{"formula": "cubic double perovskite Sr2CdWO6", "sg": "Fm-3m", "case": "at 2 GPa", "xc": "GGA-PBEsol", "hole mass (harmonic mean over directions) [m_e]": 0.619}
{"formula": "ordered Ga₀.₅Al₀.₅Sb", "sg": "Cm", "case": "-0.8% [001] uniaxial strain", "xc": "r2SCAN+rVV10", "hole mass (harmonic mean over directions) [m_e]": 0.179}
{"formula": "LiBiCl₄", "case": "two-dimensional crystal", "xc": "r²SCAN", "hole mass (harmonic mean over directions) [m_e]": 1.139}
{"formula": "BaPbSn₂O₆", "sg": "Imm2", "xc": "TASK", "hole mass (harmonic mean over directions) [m_e]": 2.549}
{"formula": "h-BN", "xc": "rev-vdW-DF2", "remark": "doubtful", "hole mass (harmonic mean over directions) [m_e]": 1.024}
{"formula": "matlockite (PbFCl)", "sg": "P4/nmm", "case": "at 6 GPa", "xc": "revPBE", "hole mass (harmonic mean over directions) [m_e]": 0.844}
{"formula": "Hf₂ZrSiO₈", "sg": "I4̄m2", "case": "(001)-plane biaxial strain: +0.75%", "xc": "r²SCAN", "hole mass (harmonic mean over directions) [m_e]": 2.951, "energy relative to the unstrained cell [meV/atom]": 1.347, "mean in-plane stress, positive in tension [GPa]": 2.781}
{"formula": "ZrSi₂O₆", "sg": "C2", "case": "same cell size and shape as GeSi₂O₆", "xc": "GGA-PBE", "hole mass (harmonic mean over directions) [m_e]": 2.071}
{"formula": "K2TaNbO6", "sg": "P4/mmm", "case": "+3.6% shear strain between [100] and [001]", "xc": "GGA-PBEsol", "remark": "doubtful", "hole mass (harmonic mean over directions) [m_e]": 1.482}
{"formula": "ilmenite AgSbO3", "sg": "R-3", "xc": "r2SCAN+rVV10", "remark": "doubtful", "hole mass (harmonic mean over directions) [m_e]": 1.931}
{"formula": "WMoO6", "sg": "P21", "case": "-2.25% uniaxial strain along [010], other dimensions held", "xc": "PW91", "hole mass (harmonic mean over directions) [m_e]": 1.710}
{"formula": "BaTiO₃", "sg": "Pm3̄m", "case": "same cell size and shape as PbTiO₃", "xc": "GGA-PBE", "remark": "doubtful", "hole mass (harmonic mean over directions) [m_e]": 1.174}
{"formula": "W2MoO9", "sg": "Cmmm", "xc": "GGA-PBE", "remark": "doubtful", "hole mass (harmonic mean over directions) [m_e]": 1.755}
{"formula": "buetschliite (K₂CaC₂O₆)", "case": "(0001)-plane biaxial strain: -1.5%", "xc": "SCAN", "remark": "doubtful", "hole mass (harmonic mean over directions) [m_e]": 2.164}
{"formula": "GeTiO₄", "sg": "P4̄2₁m", "case": "(001)-plane biaxial strain: -0.8%", "xc": "GGA-PBE", "hole mass (harmonic mean over directions) [m_e]": 1.681, "energy relative to the unstrained cell [meV/atom]": 1.527, "mean in-plane stress, positive in tension [GPa]": -2.668}
{"formula": "wurtzite CdTe", "sg": "P63mc", "case": "-2% biaxial strain in the (0001) plane", "experimental value": "unstrained CdTe (F-43m): hole mass = 0.63 m_e", "xc": "GGA-PBE", "hole mass (harmonic mean over directions) [m_e]": 0.165, "energy relative to the unstrained cell [meV/atom]": 6.592, "mean in-plane stress, positive in tension [GPa]": -1.368}
{"formula": "ordered Mg₀.₅Zn₀.₅O", "sg": "Cm", "case": "+1.5% [001] uniaxial strain", "xc": "PW91", "hole mass (harmonic mean over directions) [m_e]": 0.853}
{"formula": "Sr6N2BiAs", "sg": "Fm-3m", "xc": "GGA-PBE", "hole mass (harmonic mean over directions) [m_e]": 0.144, "shear modulus (Hill average) [GPa]": 37.92, "Young's modulus (Hill average) [GPa]": 88.99, "elastic constant C11 [GPa]": 100.4, "elastic constant C12 [GPa]": 17.93}
{"formula": "ZrSiO4", "sg": "P-6m2", "xc": "GGA-PBEsol", "remark": "doubtful", "hole mass (harmonic mean over directions) [m_e]": 2.279}
{"formula": "NaP₂BiSe₆", "sg": "P2₁", "case": "(001)-plane biaxial strain: +0.5%", "xc": "revPBE+D3(BJ)", "hole mass (harmonic mean over directions) [m_e]": 1.314}
{"formula": "cubic perovskite AlBiO₃", "case": "at 5 GPa", "xc": "r2SCAN+SOC", "remark": "doubtful", "hole mass (harmonic mean over directions) [m_e]": 1.189}
{"formula": "Pb2ZrTiO6", "sg": "P4/mmm", "xc": "GGA-PBE", "remark": "doubtful: the differences between the cells may be largely numerical noise or rounding", "hole mass (harmonic mean over directions) [m_e]": 0.465}
{"formula": "Mg₃SnZn₂O₆", "sg": "Cm", "xc": "GGA-PBEsol", "hole mass (harmonic mean over directions) [m_e]": 1.953}
{"formula": "wurtzite ZnSe", "sg": "P6₃mc", "case": "(0001)-plane biaxial strain: +1.5%", "experimental value": "unstrained ZnSe (zincblende, F-43m): hole mass = 0.6 m_e", "xc": "MS2", "hole mass (harmonic mean over directions) [m_e]": 0.293, "energy relative to the unstrained cell [meV/atom]": 3.797, "mean in-plane stress, positive in tension [GPa]": 1.891}
{"formula": "PbMgSeTe", "sg": "P3m1", "xc": "DFT-LDA", "hole mass (harmonic mean over directions) [m_e]": 0.379}
{"formula": "Cs2S3", "sg": "Cmc21", "xc": "PBE+D3(BJ)", "hole mass (harmonic mean over directions) [m_e]": 3.247}
{"formula": "NaVSeS", "sg": "P6̄m2", "xc": "DFT-LDA", "remark": "doubtful: the gap is so narrow that the bands may be inverted", "hole mass (harmonic mean over directions) [m_e]": 0.974}
{"formula": "HfTi3O8", "sg": "Cmmm", "xc": "GGA-PBE", "hole mass (harmonic mean over directions) [m_e]": 2.511}
{"formula": "LiNbCl₆", "sg": "R3̄", "xc": "revTPSS", "hole mass (harmonic mean over directions) [m_e]": 1.396}
{"formula": "ordered NaTa₀.₅Nb₀.₅O₃", "sg": "Fm3̄m", "case": "+2% [110] uniaxial strain", "xc": "GLLB-SC", "remark": "doubtful", "hole mass (harmonic mean over directions) [m_e]": 1.832}
{"formula": "Pd₃P₂S₈", "sg": "P3̄m1", "case": "(0001)-plane biaxial strain: -0.5%", "xc": "rev-vdW-DF2", "hole mass (harmonic mean over directions) [m_e]": 1.169}
{"formula": "ordered CdCl₁.₅Br₀.₅", "sg": "P6̄m2", "xc": "GGA-PBEsol", "remark": "doubtful", "hole mass (harmonic mean over directions) [m_e]": 2.881}